## tetragonal titanium nickel boride Ti2NiB2 (space group P4/mbm, No. 127)
r2SCAN results
electrical resistivity at 300 K: 48.4 μΩ cm

## orthorhombic Ru-Rh-Al compound Ru3RhAl4 (space group Pmmm, No. 47)
r2SCAN results
electrical resistivity at 300 K: 9.7 μΩ cm

## CHf2In MAX phase, at 8 GPa
r2SCAN results
electrical resistivity at 300 K: 11.4 μΩ cm
experiment: CHf2In (211 MAX phase, P63/mmc) at ambient pressure: resistivity 55 μΩ cm (300 K)

## hexagonal copper gallium germanide Cu6GaGe (space group P-6m2, No. 187), constrained to the Cu6SnGe lattice
r2SCAN results
electrical resistivity at 300 K: 9.8 μΩ cm